Simulation summary

crystal & symmetry & system & method & remark & result \\
\hline
TaLu$_2$YO$_7$ & Cmcm & +2.25% isotropic strain within the (001) plane & GGA-PBEsol & - & mean atomic volume 13.0 Å³ per atom \\
MnGa2Al6 & P-62m & - & WC & doubtful & electronic density of states near the Fermi level (within about 0.2 eV) 0.320 states/eV per atom \\
B2 PtAl & Pm-3m & - & GGA-PBEsol & - & electronic density of states near the Fermi level (within about 0.2 eV) 0.337 states/eV per atom; mean carrier speed at the Fermi energy 9.365 10⁵ m/s \\
C$_2$H$_{12}$Ga$_2$N$_2$ & P2$_1$/c & - & r²SCAN+D3(BJ) & - & calculated E$_g$^dir 5.254 eV \\
Ga2SSeTe & #8 & - & SevenNet-l3i5 (machine-learned potential) & without LO-TO splitting & highest Γ-point phonon frequency 295 cm^-1 \\
Ga$_2$AlTi$_6$N$_3$ & C2/m & - & r²SCAN & - & formation enthalpy -1.26 eV per atom \\
rhombohedral In$_2$GaAlP$_4$ & R3m, #160 & - & DFT-LDA & - & hole conductivity effective mass (directional harmonic mean) 0.202 mₑ \\
Al$_3$B$_4$N$_6$As & R3m & - & PET-MAD-S 1.6 (machine-learned potential) & - & B$_0$ 226 GPa \\
ZnAu$_2$GeS$_4$ & Pmn2$_1$ & - & mTASK & doubtful & conduction-band effective mass 0.63 mₑ \\
Sn$_2$Cu$_2$Y & P4/nmm & -1% isotropic strain within the (001) plane & r²SCAN & - & strain perpendicular to the (001) plane 1.003 % \\
Mo$_2$As$_2$P & Cm & - & HSE & - & electronic density of states near the Fermi level (within about 0.2 eV) 0.215 states/eV per atom \\
RuCr$_4$ & I4/m & -3% biaxial (100) strain at constant perpendicular cell length & r²SCAN & - & mean distance to the closest neighbouring atom 2.382 Å; shortest Ru–neighbor distance in the first coordination shell 2.492 Å; longest center-to-vertex distance in the Ru coordination polyhedron 2.762 Å \\